According to rev-vdW-DF2, a P substitutional on Se (P_Se) (next to 1 Ta and 2 W) in NbSe8Ta2W [Pmm2] (substitution level 1/16) has a mean density of states in a window of roughly ±0.4 eV centred on EF of 0.563 states/eV per atom. At the mTASK level, Pb substituting for Sb in SbSeCl [R-3m] (1 in 8) (remark: doubtful: a missing or small moment may come from starting with too little spin, or none) shows a calculated widest DOS gap near the Fermi level EF of 1.413 eV and a calculated energy gap between occupied and unoccupied states of 0.000 eV.